Calculated properties

We ran PBEsol ΔSCF on r2SCAN geometries on H_i-V_Zn in ZnSe (charge -1, atom: Se with 3 Zn at 2.39 to 2.40 Å, 2.3 Å from the defect) (remark: such values missed their lab check, which had only other elements) and found that its Se 3d XPS chemical shift relative to the defect-free host is -0.91 eV.